Simulation summary

| crystal | space group | system | method | remark | result |
|---|---|---|---|---|---|
| CHF2CF2OCHCF3⁻ + H dissociation channel of electron attachment to an isolated CF3CH2OCF2CHF2 molecule | - | parent molecule: 1,1,2,2-tetrafluoroethyl 2,2,2-trifluoroethyl ether | PBE0-D3(BJ)//ωB97X-D3(BJ) | not checked against measurements | thermochemical threshold energy at 0 K 2.09 eV |
| reaction CH3OH* → CH3* + OH* on Ir(111) precovered with 1.9 (EtCp) per nm² | - | 1.61 nm² of surface per periodic cell | optB88-vdW//rev-vdW-DF2 | not checked against measurements | reaction energy (each species adsorbed separately) -0.13 eV |
| gaseous ZnEtPh | - | name: ethyl(phenyl)zinc | ωB97X-D3(BJ) | - | Hirshfeld charge on the Zn atom 0.49 e; Hirshfeld charge on the ethyl ligand -0.23 e; Hirshfeld charge on the phenyl ligand -0.26 e |
| Ca3Hg2 intermetallic | P4/mbm, #127 | r2SCAN-relaxed structure | DFT-HSE06 | - | product ρλ of resistivity and mean free path (constant mean free path, along a) 16.3 ×10⁻¹⁶ Ω m²; product ρλ of resistivity and mean free path (constant mean free path, along c) 14.4 ×10⁻¹⁶ Ω m²; product ρλ of resistivity and mean free path (constant mean free path, from the conductivity's mean over directions) 15.6 ×10⁻¹⁶ Ω m² |